| formula | symmetry | system | functional | remark | result |
|---|---|---|---|---|---|
| one Al atom on free-standing pristine monolayer GaS | - | - | RPBE on r²SCAN+rVV10 geometries | the same calculation in r2SCAN+rVV10 missed its lab check | binding energy (at its deepest site, against the free atom, positive if bound) 0.59 eV; energy relative to the free atom (at the transition state for passing through) 1.05 eV |
| Ir (iridium) | Fm-3m | pair of substitutional aluminum (replacing iridium) and interstitial carbon atoms, 108-site cell, d_pair = 2.18 Å, 4 host neighbors in common, CN(C–Ir) = 5 | PBEsol on rescaled r²SCAN geometries | not checked against measurements; the interaction reaches far, so further shells and periodic images may matter | binding energy (positive if they attract) 0.019 eV |
| isolated W atom on suspended defect-free single-layer 2H-WSe2, strained 2% biaxially in tension | - | - | HSE06+rVV10 on r²SCAN+rVV10 geometries | the same calculation in r2SCAN+rVV10 missed its lab check; a lower state that displaces an atom of the sheet isn't counted | binding energy (at its deepest site, against the free atom, positive if bound) 4.54 eV |
| one Li atom on free-standing pristine monolayer 1H-MoS2, at 2% biaxial tension | - | - | rev-vdW-DF2 on r²SCAN+rVV10 geometries | the same calculation in r2SCAN+rVV10 missed its lab check | binding energy (at its deepest site, against the free atom, positive if bound) 2.03 eV |
| isolated Zn atom on substrate-free 1T-PtSe2 single layer with a cross-layer Se vacancy pair on nearest-neighbour top and bottom sites | - | - | RPBE on r²SCAN+rVV10 geometries | the same calculation in r2SCAN+rVV10 missed its lab check | binding energy (at its deepest site, against the free atom, positive if bound) 0.96 eV; energy relative to the free atom (at the transition state for passing through) -0.29 eV; energy relative to an adatom on the pristine sheet (at its deepest site) -1.43 eV; energy relative to an adatom on the pristine sheet (at the transition state for passing through) -0.77 eV |
| one Pd atom on free-standing monolayer 1H-MoTe2 with one Mo vacancy | - | - | HSE06+rVV10 on r²SCAN+rVV10 geometries | the same calculation in r2SCAN+rVV10 missed its lab check | binding energy (at its deepest site, against the free atom, positive if bound) 6.06 eV; energy relative to the free atom (at the transition state for passing through) -3.02 eV; energy relative to an adatom on the pristine sheet (at its deepest site) -3.55 eV; energy relative to an adatom on the pristine sheet (at the transition state for passing through) -0.51 eV |
| one Ir atom on unsupported 1H-MoS2 monolayer at 2% biaxial tensile strain with a closest pair of S vacancies split between the two faces | - | - | HSE06+rVV10 on r²SCAN+rVV10 geometries | the same calculation in r2SCAN+rVV10 missed its lab check | binding energy (at its deepest site, against the free atom, positive if bound) 5.73 eV; energy relative to the free atom (at the transition state for passing through) -5.14 eV; energy relative to an adatom on the pristine sheet (at its deepest site) -2.58 eV; energy relative to an adatom on the pristine sheet (at the transition state for passing through) -1.99 eV |
| one Sb atom on defect-free freestanding single-layer 1T-ZrS2 | - | - | rev-vdW-DF2 on r²SCAN+rVV10 geometries | the same calculation in r2SCAN+rVV10 missed its lab check; may not be converged | binding energy (at its deepest site, against the free atom, positive if bound) 0.94 eV; energy relative to the free atom (at the transition state for passing through) 1.80 eV |
| one Pd atom on free-standing pristine monolayer h-BN, at 6% biaxial tension | - | - | HSE06+rVV10 on r²SCAN+rVV10 geometries | the same calculation in r2SCAN+rVV10 missed its lab check | binding energy (at its deepest site, against the free atom, positive if bound) 1.28 eV; energy relative to the free atom (at the transition state for passing through) 2.75 eV |
| isolated Na atom on suspended defect-free single-layer 2H-MoS2, strained 2% biaxially in tension | - | - | rev-vdW-DF2 on r²SCAN+rVV10 geometries | the same calculation in r2SCAN+rVV10 missed its lab check | binding energy (at its deepest site, against the free atom, positive if bound) 1.50 eV; energy relative to the free atom (at the transition state for passing through) 5.27 eV |
| one Co atom on free-standing pristine graphene, at 6% biaxial tension | - | - | rev-vdW-DF2 on r²SCAN+rVV10 geometries | the same calculation in r2SCAN+rVV10 missed its lab check | binding energy (at its deepest site, against the free atom, positive if bound) 1.77 eV; energy relative to the free atom (at the transition state for passing through) 0.78 eV |
| Cu (copper) | Fm-3m | pair of substitutional titanium (replacing copper) and interstitial hydrogen atoms, 4.05 Å pair in a 108-site cell, 1 host atom common to both first shells, H–Cu coordination number 6 | PBEsol on rescaled r²SCAN geometries | not checked against measurements | binding energy (positive if they attract) 0.020 eV |
| Re adatom on free-standing graphene with a divacancy having 4 edge C atoms substituted by O | - | - | rev-vdW-DF2 on r²SCAN+rVV10 geometries | the same calculation in r2SCAN+rVV10 missed its lab check; a second code binds it more weakly; a lower state that displaces an atom of the sheet isn't counted | binding energy (at its deepest site, against the free atom, positive if bound) 2.57 eV |
| one Sc atom on free-standing graphene with a six-atom hole (one ring) whose 6 rim atoms are replaced by N | - | - | HSE06+rVV10 on r²SCAN+rVV10 geometries | the same calculation in r2SCAN+rVV10 missed its lab check | binding energy (at its deepest site, against the free atom, positive if bound) 6.81 eV; energy relative to an adatom on the pristine sheet (at its deepest site) -5.61 eV |
| one Ni atom on suspended single-layer 1H-WSe2 containing one W vacancy | - | - | RPBE on r²SCAN+rVV10 geometries | the same calculation in r2SCAN+rVV10 missed its lab check | binding energy (at its deepest site, against the free atom, positive if bound) 5.90 eV; energy relative to an adatom on the pristine sheet (at its deepest site) -3.89 eV |
| one K atom on suspended single-layer 1H-MoSe2 with two adjacent Se2 double vacancies, each an empty column | - | - | HSE06+rVV10 on r²SCAN+rVV10 geometries | the same calculation in r2SCAN+rVV10 missed its lab check | binding energy (at its deepest site, against the free atom, positive if bound) 3.20 eV; energy relative to the free atom (at the transition state for passing through) -1.85 eV; energy relative to an adatom on the pristine sheet (at its deepest site) -1.62 eV; energy relative to an adatom on the pristine sheet (at the transition state for passing through) -0.27 eV |
| one Sb atom on free-standing pristine monolayer GaSe | - | - | RPBE on r²SCAN+rVV10 geometries | the same calculation in r2SCAN+rVV10 missed its lab check | binding energy (at its deepest site, against the free atom, positive if bound) -0.09 eV; energy relative to the free atom (at the transition state for passing through) 1.10 eV |
| one C atom on free-standing monolayer h-BN with a divacancy | - | - | HSE06-D3(BJ) on r²SCAN+rVV10 geometries | barely checked against measurements | binding energy (at its deepest site, against the free atom, positive if bound) 9.59 eV |
| one Ca atom on free-standing pristine monolayer InSe | - | - | r²SCAN+rVV10 | this method missed its lab check | binding energy (at its deepest site, against the free atom, positive if bound) 2.94 eV; energy relative to bulk Ca (at its deepest site) -0.70 eV |
| Al | Fm-3m | Co-O pair (Co on Al's site and interstitial O), 108-site supercell, 3.37 Å apart, sharing 2 host neighbours, O beside 4 Al | PBEsol on rescaled r²SCAN geometries | not checked against measurements; takes r2SCAN's k-mesh correction, which is too large for this functional; too high if the lone guest has a lower state with a moment; may not be converged with the k-mesh | binding energy (positive if they attract) 0.058 eV |
| one In atom on suspended single-layer 1H-WSe2 with two vertically aligned Se vacancies, one per face | - | - | HSE06+rVV10 on r²SCAN+rVV10 geometries | the same calculation in r2SCAN+rVV10 missed its lab check | binding energy (at its deepest site, against the free atom, positive if bound) 2.40 eV; energy relative to an adatom on the pristine sheet (at its deepest site) -1.52 eV |
| one Ga adatom on free-standing monolayer 1H-MoS2 with a 21.8° pentagon-heptagon tilt boundary containing S-S bonds | - | - | r²SCAN+rVV10 | this method missed its lab check | binding energy (at its deepest site, against the free atom, positive if bound) 2.56 eV; energy relative to the free atom (at the transition state for passing through) -1.34 eV; energy relative to bulk Ga (at its deepest site) 0.47 eV; energy relative to bulk Ga (at the transition state for passing through) 1.69 eV; energy relative to an adatom on the pristine sheet (at its deepest site) -1.14 eV; energy relative to an adatom on the pristine sheet (at the transition state for passing through) 0.07 eV |
| lone nickel (Ni) atom on free-standing pristine monolayer h-BN, lattice stretched 6% in both in-plane directions | - | - | HSE06+rVV10 on r²SCAN+rVV10 geometries | the same calculation in r2SCAN+rVV10 missed its lab check | binding energy (at its deepest site, against the free atom, positive if bound) 0.58 eV; energy relative to the free atom (at the transition state for passing through) 1.52 eV |
| one Se atom on free-standing monolayer 1H-WS2 with one S vacancy in the upper face | - | - | r²SCAN+rVV10 | barely checked against measurements | binding energy (at its deepest site, against the free atom, positive if bound) 5.32 eV |